1. BiLa2O2PPd2 (P4mm, No. 99): HSE12s mean atomic volume 19.6 Å^3/atom
2. ordered Sr0.5Ca0.5Sc2O4 (F-43m, No. 216): PET-OMat-S (machine-learned potential) mean atomic volume 14.1 Å^3/atom
3. MgPb3SnTe5 (R3m, No. 160): rev-vdW-DF2 mean atomic volume 33.8 Å^3/atom
4. ordered TiPdAuIn0.5Al0.5 (P-4m2, No. 115): BEEF-vdW mean atomic volume 17.1 Å^3/atom
5. CdO3Sr2 (Imm2, No. 44): SevenNet-l3i5 (machine-learned potential) mean atomic volume 16.5 Å^3/atom
6. KC2O2 (C2/m): DFT (PBEsol) mean atomic volume 16.2 Å^3/atom
7. O4SiSr2 (I4/mmm, No. 139): SevenNet-l3i5 (machine-learned potential) mean atomic volume 12.4 Å^3/atom
8. Br5ClInSr2Tl (P1, No. 1): MACE-MPA-0 (machine-learned potential) mean atomic volume 39.5 Å^3/atom
9. Tl2HfZrS4Cl2 (Pm): r²SCAN+SOC mean atomic volume 26.7 Å^3/atom
10. CN3TiW3 (P4mm, No. 99): DFT (r2SCAN) mean atomic volume 10.2 Å^3/atom
11. Bi2CaS4 (R-3m, No. 166): DFT (LDA) mean atomic volume 24.0 Å^3/atom
12. AsBaISr (R3m, No. 160): optB88-vdW mean atomic volume 39.3 Å^3/atom